According to r²SCAN, La₂Mo₂Si₂C [C2/m, monoclinic] has a number of electrons in occupied 5d states per La atom of 2.1, a number of electrons in occupied 4f states per La atom of 0.2, a barycentre of the filled part of the La 4f band referenced to the Fermi energy of -1.82 eV, a number of electrons in occupied 4d states per Mo atom of 5.2, a barycentre of the filled part of the Mo 4d band referenced to the Fermi energy of -2.35 eV and a number of electrons in occupied 3p states per Si atom of 2.9.